DFT results

We ran r2SCAN on a Zn atom (neighbours O at 1.96, 1.96 and 2.04 Å; H at 1.63 Å; nearest metal Zn at 2.96 Å; 1.63 Å from the defect) at interstitial H (charge -1; as H on metal; nearest metals Zn at 1.6 Å, Zn at 1.7 Å, In at 3.2 Å, In at 3.2 Å and Ga at 3.3 Å) in non-crystalline InGaZnO4 (remark: such values missed their lab check; a learned potential made the glass; usually not the lowest form at this charge; the sign means little, as η is near 1) and found that its quadrupole coupling C_Q of ⁶⁷Zn is 13.5 MHz and its field-gradient asymmetry η is 0.92.